Simulation summary

| Crystal | Symmetry | Theory | Remark | Result |
|---|---|---|---|---|
| InSiTe3 | R-3, No. 148 | r2SCAN+rVV10 | - | shear elastic modulus 15 GPa; Young's modulus of elasticity 39 GPa |
| Pr2N | R-3m | r²SCAN | 4f moments left out | largest local moment 0.07 μ_B; magnetization 0.11 T; absolute spin polarisation at the Fermi level 14 % |